Simulation summary

When Y- and V-codoped o-ZrO2 (Pca2₁), Y at 6.25% and V at 6.25% of the cation sublattice (zero external stress, random alloy modelled by one Zr28Y2V2O64 SQS) is calculated with r2SCAN+rVV10 (remark: not checked against measurements; uncertain, as one strain is very soft), the K_VRH is 176 GPa and the modulus of rigidity (Hill average) is 78 GPa.

When polar orthorhombic (Pca21) Hf0.5Zr0.5O2 with Ga on 3.12% of the cation sites and P on 3.12% of the cation sites (stress-free, one quasi-random Hf15Zr15GaPO64 cell) is calculated with r²SCAN (remark: not checked against measurements), the K_VRH is 186 GPa and the modulus of rigidity (Hill average) is 93 GPa.

When tetragonal (P42/nmc) HfO2 with V on 12.5% of the cation sites and N on 6.25% of the anion sites (stress-free, one quasi-random Hf28V4O60N4 cell) is calculated with r2SCAN+rVV10 (remark: not checked against measurements; the tetragonal cell is distorted, and is tetragonal only on average), the K_VRH is 187 GPa and the modulus of rigidity (Hill average) is 54 GPa.

When Hf0.5Zr0.5O2 (polar orthorhombic, No. 29) doped with Al on 6.25% of cation sites and F on 3.12% of anion sites (zero external stress, random alloy modelled by one Hf15Zr15Al2O62F2 SQS) is calculated with HSE06 (remark: not checked against measurements), the K_VRH is 191 GPa and the modulus of rigidity (Hill average) is 100 GPa.